First-principles data

When Cs4Ac3YTe8 [C2/m] is calculated with DFT-PBEsol, the ΔE_mix vs. P63/mmc CsAcTe2 and P63/mmc CsYTe2 is 10.88 meV atom⁻¹.